DFT results

Within DFT-r2SCAN, In on Si's site with added H near the SiO2/Si(001) interface, model 3 (3.4 Å on the silicon side of interface no. 1) (remark: one site in one model; the passivant doesn't stay bonded at the defect; its rebonding leaves an atom further out short of a bond; its depth differs with its charge; not checked against measurements) is found to have an energy released on binding a free H atom, with the defect in charge state -1 both before and after of 1.02 eV. B on C's site with added H near the interface of SiO2 on the polar faces of 4H-SiC (6.4 Å into the 4H-SiC from interface 1, the Si face, (0001), of 4H-SiC against SiO2) was studied in DFT-r2SCAN (remark: one site in one model; the passivant doesn't stay bonded at the defect; not checked against measurements), where its binding energy with respect to free atomic hydrogen for a Fermi level at the 4H-SiC conduction-band edge (positive means favourable) equals 0.80 eV. Sn on Ga's site with added H near the interface of amorphous HfO2 on amorphous InGa3Zn2O8 (1.2 Å into the amorphous InGa3Zn2O8 from interface 1) was studied in DFT-r2SCAN (remark: one site in one model; includes a wider rearrangement of the stack; not checked against measurements), where its energy released on binding a free H atom, with the defect in charge state +1 both before and after equals 0.59 eV, its hydrogen binding energy (positive when bound, relative to the free atom) for EF at the top of the valence band of amorphous InGa3Zn2O8 equals 4.93 eV, its detachment energy of hydrogen as a free atom when the Fermi level lies at midgap of amorphous InGa3Zn2O8 equals 4.07 eV and its energy released on binding a free H atom, with the Fermi level at the conduction-band minimum of amorphous InGa3Zn2O8 equals 3.22 eV. the Au_Si–H complex near the Si(001)/Si4O5N2 interface (3.4 Å on the silicon side of interface no. 1) was studied in HISS (remark: one site in one model; not checked against measurements), where its energy gained on binding a free hydrogen atom when the Fermi level lies at the conduction band minimum of silicon equals 2.39 eV. Within DFT-r2SCAN, a Si vacancy with added H near the interface of HfO2/SiO2 on Si0.75Ge0.25(001) strained to Si (d = 3.1 Å into Si0.75Ge0.25, measured from interface 1 (SiO2 on the upper (001) face of Si0.75Ge0.25)) (remark: one site in one model; the defect moves or rebonds away from this site; not checked against measurements) is found to have an energy released on binding a free H atom, with the defect in charge state -2 both before and after of 2.59 eV, a binding energy with respect to free atomic hydrogen for a mid-gap Fermi level in Si0.75Ge0.25 (positive means favourable) of 3.04 eV and an energy gain on capture of a neutral H atom from vacuum (Fermi level at the Si0.75Ge0.25 conduction-band minimum, positive if exothermic) of 2.75 eV. missing O atom with H added, near the boundary of amorphous ZrO2 on amorphous SiO2 (1.2 Å into the a-ZrO2 from interface 1) was studied in DFT-HSE06 (remark: one site in one model; not checked against measurements), where its energy released on binding a free H atom, with the defect in charge state +1 both before and after equals 3.46 eV and its energy released on binding a free H atom, with the Fermi level at the conduction-band minimum of amorphous ZrO2 equals 2.14 eV. missing O atom with H added, near the boundary of amorphous Al2O3 on amorphous InGaZn4O7 (0.4 Å into the a-Al2O3 from interface 2) was studied in DFT-r2SCAN (remark: one site in one model; the defect moves or rebonds away from this site; a lower state of another sort isn't counted; an unsure charge correction; a lower structure may be missing; the passivant doesn't stay bonded at the defect; includes a wider rearrangement of the stack; not checked against measurements), where its hydrogen binding energy (positive when bound, relative to the free atom) for EF at the top of the valence band of amorphous InGaZn4O7 equals 3.89 eV, its detachment energy of hydrogen as a free atom when the Fermi level lies at midgap of amorphous InGaZn4O7 equals 3.23 eV and its energy released on binding a free H atom, with the Fermi level at the conduction-band minimum of amorphous InGaZn4O7 equals 2.57 eV. Within DFT-HSE06, the N_Ge–H complex near the Ge(001)/GeO2 interface (4.0 Å on the germanium side of interface no. 1) (remark: one site in one model; not checked against measurements) is found to have an energy released on binding a free H atom, with the defect in charge state 0 both before and after of 3.17 eV, an energy released on binding a free H atom, with the defect in charge state -1 both before and after of 2.58 eV, a binding energy relative to an isolated H atom with the Fermi level at the Ge valence band maximum (positive = bound) of 3.17 eV, an Eb vs. free H atom (EF at Ge midgap, positive if bound) of 2.87 eV and an energy gained on binding a free hydrogen atom when the Fermi level lies at the conduction band minimum of germanium of 2.75 eV.